Simulation summary

Within r2SCAN, YF$_3$ (yttrium fluoride) (P$\bar{3}$c1, No. 165) is found to have an electron density of states mass of 15 m_e, an effective density of conduction states at 300 K of 1.5e+21 per cm³, a distance to the next conduction band of 0.00 eV, a hole mass of 4.1 m_e, a hole density of states mass of 3.9 m_e and an effective density of valence states at 300 K of 1.9e+20 per cm³.

C$_{16}$H$_{14}$BrNO$_4$ (P2$_1$, No. 4) was studied in r2SCAN+rVV10, where its electron density of states mass equals 12 m_e, its effective density of conduction states at 300 K equals 1.1e+21 per cm³, its distance to the next conduction band equals 0.00 eV, its hole mass equals 9.3 m_e, its hole density of states mass equals 13 m_e and its effective density of valence states at 300 K equals 1.1e+21 per cm³.

RbBa2US5 (Immm) was studied in r2SCAN+rVV10, where its electron density of states mass equals 5.9 m_e, its effective density of conduction states at 300 K equals 3.6e+20 per cm³, its distance to the next conduction band of its spin equals 0.01 eV, its hole density of states mass equals 23 m_e, its effective density of valence states at 300 K equals 2.7e+21 per cm³ and its distance to the next valence band of its spin equals 0.15 eV.

Na$_6$WN$_4$ (P6$_3$mc, No. 186) was studied in r2SCAN, where its electron density of states mass equals 2.6 m_e, its effective density of conduction states at 300 K equals 1e+20 per cm³, its distance to the next conduction band equals 1.49 eV, its hole mass equals 6.8 m_e, its hole density of states mass equals 11 m_e and its effective density of valence states at 300 K equals 8.8e+20 per cm³.

V$_4$O$_3$F$_9$ (P1, No. 1) was studied in r2SCAN+U, where its electron density of states mass equals 4.1 m_e, its effective density of conduction states at 300 K equals 2.1e+20 per cm³, its distance to the next conduction band of its spin equals 0.42 eV, its distance to the conduction bottom of the other spin equals 0.40 eV, its hole mass equals 4.9 m_e and its hole density of states mass equals 5.8 m_e.

Within r2SCAN+rVV10, C$_5$H$_{12}$N$_2$O (C2/c, No. 15) is found to have an electron density of states mass of 1.1 m_e, an effective density of conduction states at 300 K of 3e+19 per cm³, a distance to the next conduction band of 0.34 eV, a hole mass of 3.7 m_e, a hole density of states mass of 6.6 m_e and an effective density of valence states at 300 K of 4.2e+20 per cm³.

Tl$_2$PO$_3$ (Pbca, No. 61) was studied in r2SCAN, where its electron density of states mass equals 1.7 m_e, its effective density of conduction states at 300 K equals 5.8e+19 per cm³, its distance to the next conduction band equals 0.00 eV, its hole mass equals 1.9 m_e, its hole density of states mass equals 3.3 m_e and its effective density of valence states at 300 K equals 1.5e+20 per cm³.

(C$_{12}$H$_{14}$N$_2$)Cl$_2$ (P$\bar{1}$, No. 2) was studied in r2SCAN+rVV10, where its electron density of states mass equals 2.3 m_e, its effective density of conduction states at 300 K equals 8.9e+19 per cm³, its distance to the next conduction band equals 0.78 eV, its hole mass equals 7.2 m_e, its hole density of states mass equals 10 m_e and its effective density of valence states at 300 K equals 7.9e+20 per cm³.

Sr2InAlO5 (Cmc21) was studied in r2SCAN, where its electron density of states mass equals 0.37 m_e, its effective density of conduction states at 300 K equals 5.6e+18 per cm³, its distance to the next conduction band equals 1.13 eV, its hole mass equals 6.5 m_e, its hole density of states mass equals 7.8 m_e and its effective density of valence states at 300 K equals 5.5e+20 per cm³.

Within r2SCAN, Cs$_2$Li$_2$CdF$_6$ (C2/m, No. 12) is found to have an electron density of states mass of 0.58 m_e, an effective density of conduction states at 300 K of 1.1e+19 per cm³, a distance to the next conduction band of 2.44 eV, a hole mass of 6.9 m_e, a hole density of states mass of 10 m_e and an effective density of valence states at 300 K of 8.5e+20 per cm³.

Within r2SCAN+U+rVV10, Cs$_3$HgMn$_2$Cl$_9$ (R$\bar{3}$m, No. 166) is found to have an electron density of states mass of 0.67 m_e, an effective density of conduction states at 300 K of 1.4e+19 per cm³, a distance to the next conduction band of its spin of 1.71 eV, a hole mass of 5.1 m_e, a hole density of states mass of 11 m_e and an effective density of valence states at 300 K of 9.4e+20 per cm³.

K$_4$AcPu$_3$O$_{12}$ (I4/mmm, No. 139) was studied in r2SCAN, where its electron density of states mass equals 5.4 m_e, its effective density of conduction states at 300 K equals 3.2e+20 per cm³, its distance to the next conduction band of its spin equals 0.08 eV, its distance to the conduction bottom of the other spin equals 0.15 eV, its hole mass equals 3.9 m_e and its hole density of states mass equals 5.0 m_e.

BaCaCr2O8 (P-3m1) was studied in r2SCAN, where its electron density of states mass equals 8.5 m_e, its effective density of conduction states at 300 K equals 6.2e+20 per cm³, its distance to the next conduction band equals 0.00 eV, its hole mass equals 2.6 m_e, its hole density of states mass equals 4.4 m_e and its effective density of valence states at 300 K equals 2.3e+20 per cm³.

Within r2SCAN+rVV10, C$_6$H$_{15}$Cl$_2$N (P$\bar{1}$, No. 2) is found to have an electron density of states mass of 7.7 m_e, an effective density of conduction states at 300 K of 5.3e+20 per cm³, a distance to the next conduction band of 0.97 eV, a hole mass of 2.9 m_e, a hole density of states mass of 6.7 m_e and an effective density of valence states at 300 K of 4.3e+20 per cm³.

CeSF (cerium fluorosulfide) (P4/nmm, No. 129) was studied in r2SCAN, where its electron density of states mass equals 0.29 m_e, its effective density of conduction states at 300 K equals 4e+18 per cm³, its distance to the next conduction band of its spin equals 0.51 eV, its distance to the conduction bottom of the other spin equals 0.22 eV, its hole mass equals 3.0 m_e and its hole density of states mass equals 2.9 m_e.

Within r2SCAN, Ba2ScTaS6 (R-3m) is found to have an electron density of states mass of 0.30 m_e, an effective density of conduction states at 300 K of 4e+18 per cm³, a distance to the next conduction band of 0.57 eV, a hole mass of 0.77 m_e, a hole density of states mass of 0.79 m_e and an effective density of valence states at 300 K of 1.7e+19 per cm³.

Within r2SCAN+rVV10, C$_{14}$H$_8$N$_2$ (P2$_1$/c, No. 14) is found to have an electron density of states mass of 3.1 m_e, an effective density of conduction states at 300 K of 1.4e+20 per cm³, a distance to the next conduction band of 0.03 eV, a hole mass of 4.4 m_e, a hole density of states mass of 3.7 m_e and an effective density of valence states at 300 K of 1.8e+20 per cm³.

Within r2SCAN, Lu2S3 (Pnma) is found to have an electron density of states mass of 0.45 m_e, an effective density of conduction states at 300 K of 7.5e+18 per cm³, a distance to the next conduction band of 0.93 eV, a hole mass of 0.76 m_e, a hole density of states mass of 0.84 m_e and an effective density of valence states at 300 K of 1.9e+19 per cm³.

Within r2SCAN, Sr$_2$ZrSnO$_6$ (Fm$\bar{3}$m, No. 225) is found to have an electron density of states mass of 0.39 m_e, an effective density of conduction states at 300 K of 6.1e+18 per cm³, a distance to the next conduction band of 0.21 eV, a hole mass of 1.9 m_e, a hole density of states mass of 5.7 m_e and an effective density of valence states at 300 K of 3.4e+20 per cm³.

Ca2CeO4 (Pbam) was studied in r2SCAN, where its electron density of states mass equals 24 m_e, its effective density of conduction states at 300 K equals 2.9e+21 per cm³, its distance to the next conduction band equals 0.00 eV, its hole mass equals 4.3 m_e, its hole density of states mass equals 4.9 m_e and its effective density of valence states at 300 K equals 2.7e+20 per cm³.

Li$_3$AgU$_2$Te$_6$ (C2/m, No. 12) was studied in r2SCAN+rVV10, where its electron density of states mass equals 4.5 m_e, its effective density of conduction states at 300 K equals 2.4e+20 per cm³, its distance to the next conduction band of its spin equals 0.00 eV, its hole mass equals 4.4 m_e, its hole density of states mass equals 6.1 m_e and its effective density of valence states at 300 K equals 3.8e+20 per cm³.

C2H6NI2 (P-1) was studied in r2SCAN+rVV10, where its electron density of states mass equals 5.1 m_e, its effective density of conduction states at 300 K equals 2.9e+20 per cm³, its distance to the next conduction band equals 2.75 eV, its hole mass equals 1.5 m_e, its hole density of states mass equals 1.9 m_e and its effective density of valence states at 300 K equals 6.5e+19 per cm³.

RbY$_2$AgSe$_4$ (Cmcm, No. 63) was studied in r2SCAN+rVV10, where its electron density of states mass equals 1.5 m_e, its effective density of conduction states at 300 K equals 4.5e+19 per cm³, its distance to the next conduction band equals 0.00 eV, its hole mass equals 0.65 m_e, its hole density of states mass equals 0.81 m_e and its effective density of valence states at 300 K equals 1.8e+19 per cm³.

Within r2SCAN+U, NaFePO$_4$ (sodium iron phosphate) (Pnma, No. 62) is found to have an electron density of states mass of 1.0 m_e, an effective density of conduction states at 300 K of 2.6e+19 per cm³, a distance to the next conduction band of its spin of 0.17 eV, a hole density of states mass of 27 m_e, an effective density of valence states at 300 K of 3.4e+21 per cm³ and a distance to the next valence band of its spin of 0.00 eV.

Within r2SCAN+rVV10, K$_3$La$_3$ZrS$_8$ (R$\bar{3}$m, No. 166) is found to have an electron density of states mass of 0.88 m_e, an effective density of conduction states at 300 K of 2.1e+19 per cm³, a distance to the next conduction band of 0.30 eV, a hole mass of 2.0 m_e, a hole density of states mass of 3.9 m_e and an effective density of valence states at 300 K of 1.9e+20 per cm³.

Within r2SCAN+rVV10, Cs$_4$Y$_3$NpS$_8$ (R$\bar{3}$m, No. 166) is found to have an electron density of states mass of 0.86 m_e, an effective density of conduction states at 300 K of 2e+19 per cm³, a distance to the next conduction band of its spin of 0.02 eV, a hole mass of 2.2 m_e, a hole density of states mass of 3.8 m_e and an effective density of valence states at 300 K of 1.8e+20 per cm³.

Within r2SCAN+rVV10, Na$_3$Er$_2$SbTe$_6$ (C2/m, No. 12) is found to have an electron density of states mass of 2.8 m_e, an effective density of conduction states at 300 K of 1.2e+20 per cm³, a distance to the next conduction band of 0.00 eV, a hole mass of 0.92 m_e, a hole density of states mass of 3.1 m_e and an effective density of valence states at 300 K of 1.4e+20 per cm³.

Within r2SCAN, Rb$_2$LiNp$_3$O$_{12}$ (R$\bar{3}$m, No. 166) is found to have an electron density of states mass of 22 m_e, an effective density of conduction states at 300 K of 2.6e+21 per cm³, a distance to the next conduction band of 0.00 eV, a hole mass of 4.2 m_e, a hole density of states mass of 4.3 m_e and an effective density of valence states at 300 K of 2.2e+20 per cm³.

Within r2SCAN+rVV10, Li$_6$I$_5$Br (C2/m, No. 12) is found to have an electron density of states mass of 0.38 m_e, an effective density of conduction states at 300 K of 5.9e+18 per cm³, a distance to the next conduction band of 0.49 eV, a hole mass of 1.2 m_e, a hole density of states mass of 3.0 m_e and an effective density of valence states at 300 K of 1.3e+20 per cm³.

SrY$_2$Te$_4$ (Cmcm, No. 63) was studied in r2SCAN+rVV10, where its electron density of states mass equals 0.58 m_e, its effective density of conduction states at 300 K equals 1.1e+19 per cm³, its distance to the next conduction band equals 0.07 eV, its hole mass equals 0.59 m_e, its hole density of states mass equals 0.68 m_e and its effective density of valence states at 300 K equals 1.4e+19 per cm³.

Within r2SCAN, Rb3Ag2CeF9 (P-3m1) is found to have an electron density of states mass of 39 m_e, an effective density of conduction states at 300 K of 6.1e+21 per cm³, a distance to the next conduction band of 0.28 eV, a hole mass of 26 m_e, a hole density of states mass of 15 m_e and an effective density of valence states at 300 K of 1.5e+21 per cm³.

beta-Ba$_3$Ge$_4$ (P4$_2$/mnm, No. 136) was studied in r2SCAN, where its electron density of states mass equals 0.71 m_e, its effective density of conduction states at 300 K equals 1.5e+19 per cm³, its distance to the next conduction band equals 0.19 eV, its hole mass equals 1.4 m_e, its hole density of states mass equals 4.0 m_e and its effective density of valence states at 300 K equals 2e+20 per cm³.